At the GGA-PBEsol level, rhombohedral zirconium molybdenum carbide (Zr₂Mo₂C₃) (#160) shows a theoretical band gap of 0.0 eV.
According to r²SCAN, the Snᵢ⁰ defect in orthorhombic La-Ir-Sn compound La₅Ir₂Sn (#69) (32-atom cell, from the pure elements) has a formation energy of -0.2 eV.
According to HSE, the Ge_Sb defect in orthorhombic O₇SbY₃ (#63) (1 in 4) has a theoretical largest spacing between adjacent energy levels near the Fermi level of 4.330 eV, a theoretical energy gap between occupied and unoccupied states of 0.675 eV, a net spin magnetic moment per cell of 1 μ_B and a largest on-site spin moment of 0.216 μ_B.
According to PET-OMat-S (machine-learned potential), the (10-10) surface of Ti3Co2Al3 (P-62m) (17.4 Å film) has a surface energy of 2.2 J/m2.
At the r²SCAN level, the (1 1 0) surface plane of cubic Y-Cu-Ga compound Y₂CuGa (#225) (12.3 Å film) shows a ⟨dNN⟩ of 2.940 Å, a slab thickness d between the centres of the outermost atoms of 10.05 Å and a separation of the closest pair of atoms of 2.821 Å.
According to HSEsol, the (112̄0) surface plane of rhombohedral indium bismuth selenide (InBiSe₂) (#160) (4.2 Å film) has an E_vac − E_VBM of 5.2 eV.
At the GGA-PBEsol level, Mg2ZrAgAuGa2 (P2/m) shows a R at 589 nm of 50.05 %, a 589 nm refractive index of 3.469, a 193 nm refractive index of 0.856 and an absorption index k at 193 nm of 1.909.
At the AM05 level, the Pb_Sn defect in tetragonal silver tin antimonide (Ag₆SnSb) (#123) (1 in 4) (remark: doubtful) shows a density of states N(E) averaged over approximately EF ± 0.4 eV of 0.278 states/eV per atom.